Calculated properties

1. zinc-blende gallium phosphide, Pd substitutional on Ga (Pd(Ga)), net spin moment: 2 μB for charge +1, 3 μB for charge 0: DD-r2SCAN + one-dimensional multiphonon theory with HSE06 coupling (remark: the spin is unsure; from an extrapolated curve; such values missed their lab check badly, and real capture can be far faster) direct multiphonon hole capture cross-section at 300 K, charge state 0 1.4e-14 cm²